Computed values

1. V_O+NH near the interface of amorphous La<sub>2</sub>O<sub>3</sub> on amorphous SiO<sub>2</sub>, 0.5 Å from interface 1 on the amorphous La<sub>2</sub>O<sub>3</sub> side: hybrid DFT (HSE06) (remark: one site in one model; a metastable level; the passivant doesn't stay bonded at the defect; includes a wider rearrangement of the stack; an unsure charge correction; its depth differs with its charge; this method missed its lab check) transition level above valence band of amorphous La2O3 (+4/+3) 1.22 eV